| formula | space group | theory | result |
|---|---|---|---|
| Li2PbCdF8 (lithium lead cadmium fluoride) | Cmmm | HSE06 | computed min. direct gap 4.57 eV; computed band gap with SOC 3.98 eV; computed lowest direct energy gap with spin–orbit effects 4.60 eV |
| La3RuC4 (lanthanum ruthenium carbide) | C2/m | r2SCAN | shortest C–C distance 1.32 angstrom; NN Ru–C separation 2.01 angstrom; NN La–C separation 2.58 angstrom |
| Ti2ZnC MAX phase | - | r2SCAN | V_zz(Ti) 2.65 ×10²¹ V/m²; η_Q(Ti) 0.00; Ti quadrupolar coupling constant C_Q (absolute value) 15.8 MHz; position of the highest-frequency peak in the titanium NQR spectrum 3.40 MHz; V_zz(Zn) -10.8 ×10²¹ V/m²; η_Q(Zn) 0.00 |
| Ba-Ag-Au compound BaAg2Au | R-3m | r2SCAN | mean atomic volume 26.9 Å3/atom |
| Ca2GeS4 | Ama2 | r2SCAN | K/μ 2.10; speed of longitudinal sound waves 4.81 km/s; speed of sound (transverse waves) 2.60 km/s; average speed of sound 2.90 km/s; T_D 302 K; minimum lattice thermal conductivity κ_min 0.68 W/(m K) |
| La-Ru-In compound La12Ru6In | Im-3 | r2SCAN | Im ε_inter at ħω = 3 eV 14; Im ε_inter at ħω = 5 eV 6.6 |
| K3YPu2O9 (potassium yttrium plutonium oxide) | P-3m1 | r2SCAN | E_above_hull 44 meV per atom; atomisation energy per atom 5.31 eV/atom; mass density 6.00 g/cm³; DFT+SOC formation energy -2.794 eV/atom |
| La6ZnGa3 | P21/m | r2SCAN | 5d orbital population per La atom (occupied states) 2.3; E_F-referenced center of mass of the occupied La 5d partial DOS -1.50 eV; 4f orbital population per La atom (occupied states) 0.2; E_F-referenced center of mass of the occupied La 4f partial DOS -0.92 eV; 3d orbital population per Zn atom (occupied states) 9.9; E_F-referenced center of mass of the occupied Zn 3d partial DOS -7.11 eV |